We ran r2SCAN+rVV10 on an isolated slab with 8 metal-atom layers built from bulk ferroelectric Pca21 ZrO2 in the (101) orientation (c as the polar axis, 3 O removed from each side per 37 Å² cell, 2 F added for every O removed) (remark: not checked against measurements; includes the effect of the field from its faces' net charge; the bare film is only metastable; it may have no barrier to the lower form; only metastable) and found that its oxygen-to-fluorine substitution energy of the bare film per O replaced by 2 F (reactant HF, byproduct H2O, negative if favorable) is -2.349 eV.